Task: estimate the MS-PBEl result for HfNbGe2 (space group Imm2).
Answer: average volume per atom 19.1 Å3/atom

Q: What does rev-vdW-DF2 give for ordered InSe0.5S0.5 (space group Cm) (-2% [010] uniaxial strain)?
A: The average volume per atom is 25.5 Å3/atom.

Q: What does r2SCAN+D3(BJ) give for InGa2Te2Se (space group Cm) ((001) biaxial strain, ε = -3%)?
A: The average volume per atom is 30.2 Å3/atom.

Q: What does HSE06 hybrid DFT give for Ba2Cu2STeSe (space group Cm)?
A: The average volume per atom is 26.4 Å3/atom.